First-principles data

Compound  Case  Functional  Remark  Mo 3d5/2 core-level binding energy (CLBE, Fermi-level reference, aligned to one measured peak) [eV]  Mo 3d5/2 relative binding energy (substrate line set to zero) [eV]  Mo 3d5/2 initial-state shift vs. the substrate line [eV]  Final-state relaxation term in BE(Mo 3d5/2) − BE(substrate Mo 3d5/2) [eV]
clean (110) surface of molybdenum  surface Mo atom (bonded to 10 Mo, and to C of the adsorbate; level with the adsorbate-free surface's top heavy atom; one of 2 alike) beside the adsorbed product of the step OMe* → O* + CH3* (earlier: OMe is adsorbed alone), adsorbed at an areal density of 0.89/nm²  r2SCAN ΔSCF on r2SCAN+rVV10 geometries  the product may have lower forms  227.77  -0.12  0.01  -0.13